DFT results

TiVW in I4mm | HSE06 (remark: without LO-TO splitting) | highest phonon wavenumber at q = 0 (without LO–TO splitting): 305 cm^-1
monoclinic Pb3Hg2Se3Te2 in Cm | r2SCAN (remark: doubtful: this method may have relaxed the cell to another structure than the given one; without LO-TO splitting) | highest phonon wavenumber at q = 0 (without LO–TO splitting): 154 cm^-1
Hg2ZnSeTe2 in Imm2, -2.4% uniaxial strain along [100] | SOGGA11 (remark: without LO-TO splitting) | highest phonon wavenumber at q = 0 (without LO–TO splitting): 172 cm^-1
trigonal BaSr2MgSi2O8 in P-3m1 | CAM-B3LYP (remark: without LO-TO splitting) | highest phonon wavenumber at q = 0 (without LO–TO splitting): 1026 cm^-1
ZnSnSb2 in I-42d, -3% uniaxial strain along [110] | SOGGA (remark: without LO-TO splitting) | highest phonon wavenumber at q = 0 (without LO–TO splitting): 213 cm^-1
half-Heusler MnCoTe | MACE-MPA-0 (machine-learned potential) (remark: without LO-TO splitting) | highest phonon wavenumber at q = 0 (without LO–TO splitting): 216 cm^-1
tetragonal KRbNa2S2 in P4mm | WC (remark: without LO-TO splitting) | highest phonon wavenumber at q = 0 (without LO–TO splitting): 228 cm^-1
BaAg2TiF8 in P2/m, +1.5% biaxial strain in the (100) plane, other dimensions held | r2SCAN (remark: without LO-TO splitting) | highest phonon wavenumber at q = 0 (without LO–TO splitting): 587 cm^-1
orthorhombic WV3N4 in Pmm2 | PBEsol (remark: without LO-TO splitting) | highest phonon wavenumber at q = 0 (without LO–TO splitting): 711 cm^-1
rhombohedral Pb3HgSnTe5 in R3m | r2SCAN (remark: without LO-TO splitting) | highest phonon wavenumber at q = 0 (without LO–TO splitting): 126 cm^-1
tetragonal Co3GeAl2 in P4/mmm | r2SCAN (remark: without LO-TO splitting) | highest phonon wavenumber at q = 0 (without LO–TO splitting): 384 cm^-1
trigonal B2Al4P5As in P3m1 | N12 (remark: without LO-TO splitting) | highest phonon wavenumber at q = 0 (without LO–TO splitting): 707 cm^-1